Computed values

[r²SCAN+rVV10] F-terminated amorphous Al₂O₃ (7.2 F nm⁻²), HfCl4 adsorbed, surface cell area 1.11 nm² (remark: includes a rearrangement of the surface; one patch of a glass that a learned potential made; the slab has a lower form): minimum Hf(molecule)–F(surface) distance = 2.21 angstrom, minimum Hf(molecule)–O(surface) distance = 2.29 angstrom, minimum Cl(molecule)–Al(surface) distance = 2.80 angstrom, adsorption-induced elongation of the molecule's longest-stretched Hf-Cl bond = 7 %, Q_Bader(adsorbate) = -0.04 e